Calculated properties

Q: What does r2SCAN+rVV10 with HSE06 band edges give for cubic Y2Ti2O7 (110)/cubic Cs2PtCl6 (110)?
A: The valence band offset E_v(film) − E_v(substrate) is 0.56 eV and the conduction band offset E_c(film) − E_c(substrate) is 1.90 eV.

Task: estimate the HSE06 result for I-42d ZnGeAs2(110) on Fd-3m Ge(110) (remark: not checked against measurements).
Answer: valence band offset E_v(film) − E_v(substrate) -0.48 eV and conduction band offset E_c(film) − E_c(substrate) -0.15 eV